First-principles data

PBE+D3(BJ) gives Ga2SiTe (space group P3m1) (+2% biaxial strain in the (0001) plane) an energy difference ΔE with respect to the unstrained lattice of 8.269 meV per atom and a half-trace of the in-plane stress tensor (compression negative) of 2.512 GPa. vdW-DF-cx gives rhombohedral Al2NP (space group R3m) (-1.2% biaxial strain in the (0001) plane) an energy difference ΔE with respect to the unstrained lattice of 2.715 meV per atom and a half-trace of the in-plane stress tensor (compression negative) of -2.350 GPa.